compound  system  functional  remark  ΔQ in the one-dimensional configuration coordinate diagram (-1/-2) [amu^½ Å]  ΔR_max between charge states -1 and -2 [Å]
monoclinic HfO2  Cd replacing Hf (Cd_Hf), net spin 1 μB at charge -1 and 0 μB at charge -2  HISS  one charge is never the lowest (negative U)  3.44  0.17